We ran r2SCAN+rVV10 on Ti(OiPr)4 adsorbed on fluorinated β-Ga2O3(010), with 2.9 terminal F and 8.7 bridging F per nm² (molecular adsorption, coverage 0.49 nm⁻²) (remark: not checked against measurements; the surface is metastable, as it has a lower form) and found that its adsorbate binding energy E$_b$ (more negative = stronger binding) is -3.48 eV.
When Mg on In's site in bixbyite In2O3 (space group Ia-3) (C2-symmetric In site, charge +1, no free-carrier scattering, 1e20 defects/cm³) is calculated with HSE06 (partly with r2SCAN force constants) + T-matrix and Boltzmann transport (remark: the same calculation in r2SCAN missed its lab check on dopants that give free carriers; the defect's scattering is probably a little low), the phonon thermal conductivity at 200 K is 17.7 W m-1 K-1, the phonon thermal conductivity at 400 K is 8.39 W m-1 K-1 and the phonon thermal conductivity at 600 K is 5.81 W m-1 K-1.
We ran optB88-vdW//rev-vdW-DF2 on CHCC adsorbed on Mo/Si-terminated tetragonal MoSi2(110) (remark: the same calculation in rev-vdW-DF2 missed its lab check) and found that its ΔE$_{form}$ (ref. CH$_4$(g) and H$_2$(g)) is 4.31 eV.
When a 2-atom Ir cluster on bare NiAl(110) (lowest heaped or upright form) is calculated with r2SCAN+rVV10, the closest Ir···Ir contact within the cluster is 2.28 angstrom, the shortest bond length to surface Ni is 2.34 angstrom, the cluster charge by Bader (QTAIM) partitioning is -1.44 e, the μ$_{spin}$(cluster), Hirshfeld is 1.8 μB and the binding energy of the cluster to the surface, relative to the free cluster in the same frozen geometry (positive if bound) is 5.18 eV.
When the reaction Ru(EtCp)2 → C14H17Ru* + H* (by C-H scission, and then H2O leaves to the gas; Ru(EtCp)2 = bis(ethylcyclopentadienyl)ruthenium) at a full inhibitor layer of aniline (bound by aniline + OH* → C6H6N* + H2O; 3.6 per nm²), less one molecule per cell, on wurtzite-structure (B4) CoO(0001) with 5.7 bridging OH per nm², standing in for the native oxide of cobalt (1.40 nm² surface unit cell, gas-phase pressure of 10 Pa) is calculated with transition-state theory on r2SCAN+rVV10 (remark: not checked against measurements; an unconfirmed saddle; other bonds change too; the reference layer relaxed to a lower form; with estimated vibrations), the log10(net TOF / s⁻¹) at 150 °C, without competing reactions is -20.4, the log10(net TOF / s⁻¹) at 250 °C, without competing reactions is -16.0 and the log10(net TOF / s⁻¹) at 350 °C, without competing reactions is -12.9.
When the F adatom on mixed NH$_2$/NH$_3$-terminated GaN(0001), 3:1 NH$_2$:NH$_3$ on the top Ga atoms (coverage 0.95 per nm², reacted: HF (with H from the surface, unbound)) is calculated with r2SCAN+rVV10 (remark: not checked against measurements; the slab has an unscreened polarization field; other products may be lower), the adsorption energy of the reacted state relative to the gas-phase molecule (negative if exothermic) is -2.15 eV.
We ran PBEsol on rescaled r2SCAN geometries on a free-standing [100] nanowire (d = 0.87 nm) of AlPt (space group P2$_1$3) (20-atom Al$_{10}$Pt$_{10}$ repeat unit, axial transport at 300 K) (remark: not checked against measurements; very sensitive to the Fermi level) and found that its ballistic-limit conductance (chemical potential shift Δμ = -0.2 eV) is 2.81 G₀, its ballistic-limit conductance (chemical potential shift Δμ = -0.1 eV) is 3.56 G₀, its ballistic-limit conductance (chemical potential shift Δμ = +0.1 eV) is 2.95 G₀ and its ballistic-limit conductance (chemical potential shift Δμ = +0.2 eV) is 2.45 G₀.
We ran r2SCAN+rVV10//rev-vdW-DF2 on the reaction Co(CH2CHCH2)(CO)3* → Co(CH2CHCH2)(CO)2* + CO* on Si-terminated CoSi2(111) (remark: the same calculation in rev-vdW-DF2 missed its lab check; an adsorbed state has a lower form, perhaps behind a barrier) and found that its activation barrier relative to the adsorbed reactant is 0.10 eV.
When the reaction Zr(NMe2)4 → C8H23N4Zr* + H* (by C-H scission, on the surface's metal atoms; Zr(NMe2)4 = tetrakis(dimethylamido)zirconium) on bare TiN(100) surface (1.16 nm² periodic slab model) is calculated with optB88-vdW//r2SCAN+rVV10 (remark: r2SCAN+rVV10 missed its lab check on barriers; crowded by its periodic images), the ΔE‡ (from the adsorbed state) is 0.97 eV and the transition-state level, with the zero of energy at the separated reactants is -1.99 eV.
We ran scalar-relativistic Hartree-Fock on a neutral Mg atom interacting with a neutral Si atom in vacuum (lowest potential curve found, separated-atom asymptote set to zero) (remark: not checked against measurements) and found that its V(r = 0.8 Å) is 105.3 eV, its V(r = 0.9 Å) is 68.58 eV, its V(r = 1 Å) is 46.99 eV, its V(r = 1.1 Å) is 33.59 eV, its V(r = 1.2 Å) is 24.75 eV and its V(r = 1.3 Å) is 18.56 eV.
We ran DFT-LDA on antipolar Pbca-ZrO$_2$ with 6.25% of the host cations replaced by silicon (film constrained in plane to the (001) net of the polar phase, biaxially strained by 0%, own lowest-energy orientation, alloy modeled by one Zr$_{30}$Si$_2$O$_{64}$ SQS) (remark: not checked against measurements) and found that its minimum pseudocubic lattice parameter is 5.004 angstrom, its median of the three pseudocubic lattice parameters is 5.009 angstrom and its length of the longest pseudocubic cell edge is 5.237 angstrom.
When the gas-phase unimolecular decomposition of the GeH$_2$I cation to GeH$_2$ + I⁺ is calculated with ωB97M-V//ωB97X-D3(BJ) (remark: not checked against measurements), the 0 K dissociation energy is 4.33 eV.
We ran r²SCAN on an In atom (bonded to 5 O at 2.04 to 2.21 Å) in amorphous In-Ga-Zn-O (In:Ga:Zn = 4:1:1) (pristine, quenched model 4) (remark: such values missed their lab check, which had only other elements; a learned potential made the glass) and found that its C_Q (e²qQ/h) of ¹¹⁵In is -225 MHz and its electric-field-gradient (EFG) asymmetry η is 0.17.
We ran r²SCAN on the (0001) surface of Si$_3$N$_4$ (silicon nitride) (space group P6$_3$/m) (β-Si3N4-type structure, 17.4 Å slab, relaxed in the 1×1 cell, cut between atomic planes 1.45 Å apart, with Si and N outermost on both sides, on one of the slab's two faces, for the outermost N atom) (remark: may depend on the slab's thickness) and found that its outward displacement from the ideal bulk position is 0.49 angstrom, its lateral displacement relative to the bulk-terminated position is 0.83 angstrom, its Bader charge is -2.16 e and its minimum N-Si distance is 1.622 angstrom.
We ran HSE06 on r2SCAN geometries on a Zn atom (bonded to 3 O and 1 H; to 4 O without the defect; 1.98 Å from the defect) at an O vacancy holding two H (charge +2; as one H on metal and a hydroxyl; the missing O was bonded to 1 In and 3 Zn; nearest metals Zn at 1.9 Å, Zn at 2.2 Å, In at 2.3 Å, Zn at 2.8 Å and Zn at 3.1 Å) in amorphous In-Zn mixed oxide with a molar In-to-Zn ratio of 1:5 (remark: such values missed their lab check; a learned potential made the glass) and found that its ⁶⁷Zn quadrupolar coupling constant C_Q is 37.6 MHz.
We ran HSE on the $\mathrm{Be_{Ga}}$ defect in Al$_7$GaN$_8$ (space group Cm) (ordered alloy) (remark: the host's gap may be too narrow; not checked against measurements) and found that its (0/-1) CTL above the VBM is 1.03 eV and its (0/-1) CTL below the CBM is 4.20 eV.